Crystal	Space group	Case	Theory	Remark	Result
As2 Ca1 Pt2 Zr1	P6_3/mmc	(10-14) surface plane	the study of adsorption in HSE06+D4 (starting from r2SCAN's structures)	-	energy of adsorption of sulfur from D4-corrected HSE06 -1.969 eV
As2 O8 Pb3	R-3m	-	DD-RSH-CAM with spin-orbit coupling	-	calculated smallest vertical gap relative to the band gap E_g, both from DD-RSH-CAM 0.15 eV
Ca2 Ga2 O5	Ima2	-	r2SCAN	-	elastic shear modulus 69 GPa; E-modulus 178 GPa
Cr2 Se4 Tc1	C2/m	-	r2SCAN+rVV10	the magnetic order is undecided	magnetic moment per atom 0.72 μB per atom
Al2 Be1 Ge1 N4	I-42m	-	r2SCAN	-	magnetic moment per atom 0.00 μB per atom
Nb27N	I4/mmm	no spin	r2SCAN	-	mean atomic volume 17.6 A^3/atom
ordered Zr0.5Ti0.5O2	P2_12_12	H in an interstitial position	the study of a defect (r2SCAN, against HSE06's band edges, with one trapped carrier's self-interaction removed)	-	E_form (mid-gap Fermi level, growth conditions favoring the defect) -0.24 eV
C3 Ca2 Mg1 O9	P31c	-	r2SCAN+rVV10	-	density ρ 2.84 g/cc; energy relative to competing phases 14 meV atom⁻¹; cohesive energy of the solid 6.06 eV per atom